Task: estimate the r2SCAN+rVV10 result for KSn2Sb2 in R-3m (metal: K, role: anode).
Answer: average potential for potassium uptake down to 0.05 V 0.65 V, capacity for potassium uptake on discharge to 0.05 V 361 mAh/g and volumetric change when discharged against potassium to a 0.05 V cut-off 197 %

Q: What does r²SCAN give for ThAgZn in P63/mmc?
A: The magnetic moment per atom is 0.00 Bohr magnetons per atom.

Q: What does r²SCAN give for a (100) slab of C4 Nb1 Ti2 W1 in I-4m2?
A: The surface formation energy is 1.63 J/m².

Task: estimate the r²SCAN result for VW3Hg in P4/nmm.
Answer: modulus of elasticity in shear 83 GPa and modulus of elasticity in tension 214 GPa

Task: estimate the r2SCAN+U result for Cr3 Li4 O16 Sc1 Si4 in P2.
Answer: magnetic moment per atom 0.00 Bohr magnetons per atom

Q: What does r²SCAN give for Sc1 Ti1 W2 in Fm-3m?
A: The volumetric mass density is 11.32 g cm⁻³, the decomposition energy (negative if stable) is 499 meV atom⁻¹, the E_coh per atom is 5.72 eV atom⁻¹ and the density of states at the Fermi energy is 1.67 per eV per atom.

Q: What does r²SCAN give for Ni3GeSi5 in P4/nmm?
A: The modulus of elasticity in shear is 58 GPa and the modulus of elasticity in tension is 154 GPa.

Q: What does r²SCAN give for Cd1 Cu2 Se8 Si3 in C2?
A: The magnetic moment per atom is 0.00 Bohr magnetons per atom.

Q: What does r2SCAN+rVV10 give for Ca2SnS4 in Cmmm?
A: The formation energy is -1.62 eV atom⁻¹.

Q: What does r²SCAN give for Ac1 C2 Ni1 in P4₁?
A: The modulus of elasticity in shear is 57 GPa and the modulus of elasticity in tension is 148 GPa.

Task: estimate the r²SCAN result for Hf2Nb3AlSi2As in Pnma.
Answer: K0 171 GPa

Task: estimate the r²SCAN result for a (10-10) slab of Fe3 Sc1 Si2 in P6/mmm.
Answer: surface formation energy 2.17 J/m²

Task: estimate the r²SCAN result for a (100) slab of Sb2 Sc5 Si2 in Cmce.
Answer: surface formation energy 0.70 J/m²

Task: estimate the r²SCAN result for the (010) surface of La2PbBi in Cmcm (remark: on the La side of (010), next to La and Pb, at a higher saddle than the lowest, with the bond at 2.11 Å).
Answer: N₂ dissociation TS energy (r2SCAN) 0.76 eV

Q: What does r²SCAN give for Nd1 O4 Pa1 in P4/mmm?
A: The K0 is 204 GPa.

Task: estimate the r2SCAN+U result for Ba3 Co1 O9 Ta2 in P-3m1.
Answer: OER overpotential 0.62 V, ΔG_O* − ΔG_OH* 1.85 eV, OH* binding free energy ΔG_OH 0.24 eV and absolute deviation of the OH* → O* reaction free energy from 1.6 eV 0.25 eV

Q: What does r2SCAN+rVV10 give for SnGe8As in R-3m?
A: The V/N is 23.5 Å3/atom.

Q: What does r²SCAN give for a (131) slab of O4 Sr1 Tm2 in Cmcm?
A: The surface formation energy is 1.20 J/m².

Task: estimate the r²SCAN result for Ga2 La1 in P6/mmm (elements: metals) (remark: another defect is cheaper).
Answer: energy cost of the most favourable interchange of two atoms of different species 4.51 eV

Task: estimate the r²SCAN result for CsNa2 in Fd-3m.
Answer: volumetric mass density 1.67 g cm⁻³, decomposition energy (negative if stable) 9 meV atom⁻¹, E_coh per atom 0.94 eV atom⁻¹ and density of states at the Fermi energy 0.55 per eV per atom

Task: estimate the the study of adsorption in HSE06+D4 (starting from r2SCAN's structures) result for a (013) slab of Pt2 Zr1 in Pnma.
Answer: H* adsorption energy ΔE_ads (hybrid DFT, HSE06+D4) -0.67 eV, ΔE_ads(OH) at the HSE06-D4 level -1.69 eV and E_ads(H) − E_ads(OH) (HSE06+D4) 1.02 eV

Task: estimate the r²SCAN result for Cs2 O4 W1 in Pnma.
Answer: K0 21 GPa

Q: What does r2SCAN+rVV10, against HSE06's band edges give for interstitial H in SbSe2 in C2/m?
A: The ΔE_form(H_i, q = +1) at the VBM is 1.00 eV.

Task: estimate the optB86b-vdW result for CdI2-type PtO₂.
Answer: volumetric mass density 10.71 g cm⁻³ and decomposition energy (negative if stable) 45 meV atom⁻¹
Experimentally, it has a density of 10.2 g/cm³.